Calculated properties

[r²SCAN] IrNi2Zn4 (space group I4/mmm, #139), Ru atom occupying an Ir lattice site (Ru_Ir), sublattice concentration 1/4: unit-cell parameter a = 5.696 Å, lattice parameter c = 5.953 Å, average of the 12 shortest interatomic distances from the doping site = 2.612 Å, ΔV_atom/V_atom = -0.327 %
[r²SCAN] ordered Fe3Ga0.5Al0.5 (space group P4/mmm, #123), Ni atom occupying a Fe lattice site (Ni_Fe) (next to 4 Al and 8 Fe), Ni doping level: 16.7%: unit-cell parameter a = 3.550 Å, lattice parameter c = 7.622 Å, average of the 12 shortest interatomic distances from the doping site = 2.568 Å, ΔV_atom/V_atom = -0.635 %
[r²SCAN] ordered In0.5Ga0.5BP2 (space group Amm2, #38), Hf atom occupying an In lattice site (Hf_In), sublattice concentration 1/4: unit-cell parameter a = 3.482 Å, cell length b = 7.029 Å, lattice parameter c = 10.90 Å, average of the 4 shortest interatomic distances from the doping site = 2.440 Å, ΔV_atom/V_atom = -0.893 %
[r²SCAN] ordered Mg0.5Zn0.5SnAs2 (space group I-4, #82), In atom occupying a Sn lattice site (In_Sn) (site 1 of 2), sublattice concentration 1/10: unit-cell parameter a = 5.958 Å, lattice parameter c = 11.91 Å, average of the 4 shortest interatomic distances from the doping site = 2.628 Å, ΔV_atom/V_atom = -0.079 %
[r²SCAN] Cu2PSe4 (space group I-42m, #121): unit-cell parameter a = 5.668 Å, lattice parameter c = 9.807 Å, crystallographic density Dx = 4.995 g/cm3, average nearest-neighbor distance = 2.281 Å, minimum atomic pair distance r_min = 2.241 Å
[r²SCAN] Nb8Pt (space group Fmmm): unit-cell parameter a = 4.635 Å, cell length b = 9.864 Å, lattice parameter c = 13.84 Å, crystallographic density Dx = 9.849 g/cm3, average nearest-neighbor distance = 2.809 Å, mean separation ⟨d⟩ between platinum and its 8 closest neighbors = 2.831 Å
[r²SCAN] GaAlAsSb (space group Cm), Zn substituting for Ga (site 1 of 3), 1 in 9: unit-cell parameter a = 18.23 Å, cell length b = 4.166 Å, lattice parameter c = 8.361 Å, average of the 4 shortest interatomic distances from the doping site = 2.550 Å, ΔV_atom/V_atom = -0.281 %
[r2SCAN+D3(BJ)] ordered W0.5Mo0.5Se1.5Te0.5 (space group P-3m1, #164), P atom occupying a Se lattice site (P_Se) (site 1 of 3), sublattice concentration 1/24: unit-cell parameter a = 3.360 Å, lattice parameter c = 26.41 Å, average of the 3 shortest interatomic distances from the doping site = 2.406 Å, ΔV_atom/V_atom = -0.672 %
[r²SCAN] In3P2As (space group Pmm2, #25): unit-cell parameter a = 4.224 Å, cell length b = 12.68 Å, lattice parameter c = 5.965 Å, crystallographic density Dx = 5.004 g/cm3, average nearest-neighbor distance = 2.573 Å, mean separation ⟨d⟩ between arsenic and its 4 closest neighbors = 2.626 Å
[PBEsol] LuVO4, slab model of the (001) surface, slab thickness of about 8 Å, surface indexed in the ordered cell: unit-cell parameter a = 4.851 Å, cell length b = 5.273 Å, average nearest-neighbor distance = 1.814 Å, thickness t measured between outermost atomic centres = 7.060 Å
[r²SCAN] CaFePC (space group P4/nmm, #129): unit-cell parameter a = 3.649 Å, lattice parameter c = 8.768 Å, crystallographic density Dx = 3.951 g/cm3, average nearest-neighbor distance = 2.054 Å, mean nearest-neighbour distance of C = 1.675 Å
[HSE06] SrAuP (space group P213, #198): unit-cell parameter a = 6.634 Å, crystallographic density Dx = 7.180 g/cm3, average nearest-neighbor distance = 2.662 Å, minimum atomic pair distance r_min = 2.483 Å